zirconium disilicide (ZrSi2) [Cmcm], C49 phase (c < a < b setting), (010)[100] shear, remaining stress components relaxed to zero | DFT (r2SCAN) | shortest Zr–Si bond length at peak stress among bonds present in the unstrained crystal 2.68 angstrom | maximum Zr–Si bond length at peak stress (bonds as defined in the unstrained crystal) 3.38 angstrom | min. Si-Si distance at max. stress (neighbors defined at zero strain) 2.42 angstrom | longest Si–Si bond length at peak stress (bonds as defined in the unstrained crystal) 2.59 angstrom